At the optB88-vdW//rev-vdW-DF2 level, the elementary step Al(CH3)3* → Al(CH3)2* + CH3* on Mo(321) at an Br precoverage of 6.3 nm⁻² (simulation cell of 1.11 nm² in the surface plane) (remark: the same calculation in rev-vdW-DF2 missed its lab check on clean surfaces' barriers; the clean surface's value is doubtful) shows a coverage-induced shift of the transition-state energy from its clean-surface value, both relative to the gas phase of 1.96 eV.

According to DFT-r2SCAN, volume diffusion of titanium in rhodium (remark: this method missed its lab check) has an activation energy for diffusion (including any defect formation energy) of 3.72 eV.

According to DFT-HSE06, Co on Ti's site in tetragonal SrTiO3 in I4/mcm (charge -1, spin 2, about C1 symmetry, nucleus: O with 1 Ti at 1.87 Å, 1 Co at 2.01 Å and 4 Sr at 2.68 to 2.80 Å, 2.01 Å from the atom with the most spin, mean of 4 alike) (remark: the ground state is unsure; some of the distortion may be the host's own) has a Np↑ − Np↓ in the atom's PAW sphere of 0.071 electrons.

According to HSE06-D3(BJ)//r2SCAN+rVV10, the etch step (*O)SiF3 + HF(g) + H2O(g) → *OH + H2O(g) + SiF4(g) (HF breaking the last Si-O back bond, with H2O as the proton's relay; once the site has reacted with 2 HF) on a-SiO2 (1.4 free OH nm⁻²) (reaction site: Si, initial bonds to F: 1.56, 1.57 and 1.58 Å, to O: 1.59 Å, bond broken: 1.59 Å, cell area: 1.45 nm²) (remark: r2SCAN+rVV10 missed its lab check on barriers; a higher saddle may lie on the way; one patch of a glass that a learned potential made; one site of one small amorphous model; the barrier may be largely the molecule's release from another site; the saddle covers only a later part of the step; the surface is metastable, as it has a lower form) has a ΔE‡ relative to the adsorbed reactants of 1.44 eV and an overall energy barrier (largest increase from any state to a subsequent one, including desorption) of 1.93 eV.

According to DFT-r2SCAN, Re in P63/mmc (in shear on (0001) along [2-1-10], other stresses relaxed) (remark: in r2SCAN the structure is unstable, or nearly so, even before it's strained) has a strain perpendicular to the slip plane at a shear strain of 1.4% of 0.0 %, a strain perpendicular to the slip plane at a shear strain of 3.5% of 0.1 %, a strain perpendicular to the slip plane at a shear strain of 7% of 0.3 %, a strain perpendicular to the slip plane at a shear strain of 10.5% of 0.5 %, a strain perpendicular to the slip plane at a shear strain of 12.2% of 0.4 % and a strain perpendicular to the slip plane at a shear strain of 13% of 0.3 %.

At the PBEsol on HSE06 geometries level, a defect pair of antisite boron on the nitrogen sublattice and an aluminum atom occupying a boron lattice site (BN–AlB) in hexagonal BN (experimental lattice parameters, q = +1, S = 1/2, approximately Cs symmetry) shows a total spin population on the Al atoms of 0.12 electrons, a total spin population on the B atoms of 0.56 electrons and a total spin population on the N atoms of 0.33 electrons.

According to r2SCAN+rVV10, interstitial nickel (Ni_i) in stibnite (Sb2S3) (remark: this charge state isn't settled) has a shortest Ni–S bond length, q = +3 of 2.29 Å, a shortest Ni–S bond length, q = +1 of 2.22 Å, a shortest Ni–S bond length, q = 0 of 2.20 Å and a shortest Ni–S bond length, q = -2 of 2.24 Å.

According to DFT-r2SCAN, a defect pair of a tin atom occupying an indium lattice site and a carbon atom occupying an arsenic lattice site (SnIn–CAs) in CuAu-I ordered In0.5Ga0.5As in P-4m2, #115 (In and Ga in alternate (001) planes (the real alloy is mostly random), charge 0, Cs symmetry, local vibrational mode: the 3rd highest of 3, mainly a stretch of In-C) has a harmonic vibrational frequency of 503 cm⁻¹, a harmonic frequency calculated in the 64-atom host supercell with one k-point of 490 cm⁻¹ and a harmonic vibrational wavenumber after ¹²C → ¹³C isotopic substitution of the defect's C of 484 cm⁻¹.

At the DFT-r2SCAN level, Ga replacing Al near the interface of an amorphous Al2O3 layer on amorphous InGaZn4O7 (1.0 Å into the amorphous Al2O3 from interface 2, at a site bonded to 5 O, Fermi level at the VBM of amorphous InGaZn4O7, against α-Ga and fcc Al) (remark: one site in one model; not checked against measurements) shows a defect formation energy E_f for q = 0 of 2.97 eV.

At the DFT-r2SCAN level, Th diffusion along the coincidence interface of Ir(111) with N-terminated wurtzite AlN(000-1) (coincidence-site match of 4:3 surface cells, θ = 30°, AlN strain 1%, 1%) (remark: this method missed its lab check; an idealized interface) shows a ΔE for moving the solute from its most stable bulk Ir site to the segregation site (negative = downhill) of -4.67 eV.

At the DD-PBE0 on HSE06 geometries level, a defect pair of a germanium atom occupying an aluminum lattice site and a germanium atom occupying an aluminum lattice site (GeAl–GeAl) in α-Al2O3 (charge -1, spin 1/2, about C1 symmetry, nucleus: O with 3 Al at 1.81 to 1.97 Å and 1 Ge at 1.97 Å, 1.97 Å from the atom with the most spin) (remark: this charge is never the stable one) shows an isotropic part of the ¹⁷O hyperfine tensor of -115 MHz, an axial component of the ¹⁷O hyperfine tensor, (A∥ − A_iso)/2 of -18.5 MHz, a ¹⁷O NQCC of 2.41 MHz and a net spin within the atom's Voronoi cell of 0.110 electrons.

At the r2SCAN on r2SCAN+rVV10 geometries level, a C atom (bonded to H, C and N, and to Ni of the surface) of intact adsorbed pyrrole on bare NiSi (010) substrate (Pnma axes, b < a, c) (surface coverage 0.89 nm⁻²) (remark: the thin slab distorts; the surface is metastable, as it has a lower form) shows a ground-state Bader charge of C of 0.06 e, a QTAIM charge of C in the presence of the core hole, including the hole's charge of -0.90 e and a number of electrons gained by the adsorbate on core-hole formation from Bader analysis, which overestimates the charge transfer of 0.78.

According to DFT-PBEsol, AlSb in F-43m (in tension along [111], other stresses relaxed) (remark: the same calculation in r2SCAN missed its lab check) has an ideal tensile strength σ_ideal at the first Cauchy stress maximum of 10.8 GPa.

According to RPBE at r2SCAN's lattice, a defect pair of a vacant phosphorus site and a carbon atom occupying a phosphorus lattice site (VP–CP) in cubic InP in F-43m, #216 (charge state +2, Cs symmetry) has a C–In separation averaged over 3 neighbours of the defect's carbon atom (64-site supercell, single-k-point sampling) of 2.206 Å.

According to DFT-r2SCAN, a Zn atom (bonded to 4 O; to 5 O without the defect; 2.38 Å from the defect) at an O vacancy (charge +2; the missing O was bonded to 3 In and 1 Zn; nearest metals In at 2.3 Å, Zn at 2.4 Å, In at 2.7 Å, In at 2.8 Å and In at 3.0 Å) in amorphous In-Zn oxide (In:Zn = 2:1) (remark: such values missed their lab check; a learned potential made the glass; includes a lasting rearrangement of the glass) has a ⁶⁷Zn quadrupolar coupling constant C_Q of 30.3 MHz and an asymmetry ηQ of the quadrupole coupling tensor of 0.27.

At the HSE06-D3(BJ) on r2SCAN+rVV10 geometries level, a bilayer of H-MoSeTe (Se-Mo-Te from the bottom) in AbA CaC stacking (sites lettered from the bottom, anions in capitals) (remark: not checked against measurements) shows an out-of-plane potential difference (top minus bottom, in vacuum) of 1558.7 mV.

According to optB86b-vdW on r2SCAN geometries, tin diffusion via vacancies in ZrSi2 in Cmcm, #63 (substitutional on the Si site, bound to V_Si, lattice parameters c < a < b) (remark: the same calculation in r2SCAN missed its lab check) has a Q at fixed vacancy concentration of 0.85 eV.

At the transition-state theory with Eckart tunneling on ωB97M-V//ωB97X-D3(BJ) level, the homogeneous gas reaction MoO2Cl2 + HF → MoO(OH)Cl2F (addition route) (remark: not checked against measurements; may be far slower at low pressure) shows a log10 of the per-collision reaction probability at 100 °C in the high-pressure limit of -12.3, a log10 of the per-collision reaction probability at 200 °C in the high-pressure limit of -10.6, a log10 of the per-collision reaction probability at 300 °C in the high-pressure limit of -9.5 and a log10 of the per-collision reaction probability at 400 °C in the high-pressure limit of -8.7.

According to r2SCAN+rVV10//rev-vdW-DF2, SiCl4* → SiCl3* + Cl* on Si-terminated tetragonal MoSi2(112) with 8.1 Cl/nm² preadsorbed (simulation cell of 1.24 nm² in the surface plane) (remark: the same calculation in rev-vdW-DF2 missed its lab check on clean surfaces' barriers; the surface itself rearranges; the layer has a lower arrangement that the search missed; the saddle has no imaginary mode on a rigid slab; the layer rearranges into a higher form than its reference, and a lower one may exist; may include a further rebuilding of the surface; the saddle is mainly another motion than the bond's breaking) has a forward barrier Ea,fwd, referenced to the adsorbed reactant of 2.74 eV.

At the DFT-r2SCAN level, an In atom (with a share of the trapped electrons; neighbours O at 2.08, 2.09 and 2.10 Å; nearest metal Zn at 2.60 Å; 1.22 Å from the defect) at an O vacancy (charge 0; the missing O was bonded to 1 In and 2 Zn; nearest metals In at 1.2 Å, Zn at 1.8 Å, Zn at 1.8 Å, In at 3.4 Å and Zn at 3.5 Å) in amorphous In-Zn oxide (In:Zn = 1:1) (remark: such values missed their lab check, which had only other elements; a learned potential made the glass) shows a ¹¹⁵In quadrupolar coupling constant C_Q of 88 MHz and an asymmetry ηQ of the quadrupole coupling tensor of 0.45.

According to DFT-PBEsol, polar Pca2₁ HfO2 with cation-site fractions of 6.25% Ca and 12.5% Ta (stress-free, single Hf26Ta4Ca2O64 special quasirandom structure, collective polarization reversal through the Pbcm intermediate with oxygen crossing the cation planes) (remark: not checked against measurements) has a switching barrier Eb of 155.4 meV per formula unit, a total energy change on polarization reversal with the dopant configuration frozen of 2.6 meV per formula unit and a Ps = ΔP/2 along the c axis of 68.6 μC/cm².

At the r2SCAN on r2SCAN+rVV10 geometries level, bulk zinc blende (F-43m) GaN (remark: not checked against measurements) shows a formation energy E_f with respect to bulk wurtzite (P63mc) of 13.8 meV per cation.

At the DFT-HSE06 level, a palladium atom occupying a tin lattice site (PdSn) in rutile SnO2 in P42/mnm, #136 (charge -1, spin 1/2, about C2h symmetry, nucleus: O with 1 Pd at 2.04 Å and 2 Sn at 2.05 Å, 2.04 Å from the atom with the most spin, mean of 2 alike) shows a ¹⁷O A-tensor eigenvalue of smallest magnitude of -17.2 MHz, a ¹⁷O principal hyperfine coupling constant (middle by magnitude) of -17.6 MHz, a principal component of A(¹⁷O) with the largest absolute value of -27.7 MHz and a core-polarisation term of the isotropic ¹⁷O HFCC of 1.97 MHz.

At the rev-vdW-DF2 with HSE06 band edges level, In on C's site in Si2CN4 in Aea2 (with the pure elements as reservoirs) (remark: not converged with the cell's size; not checked against measurements) shows a formation energy for EF in the middle of the band gap of 3.65 eV and a favoured charge state with the Fermi energy at the middle of the band gap of -1 e.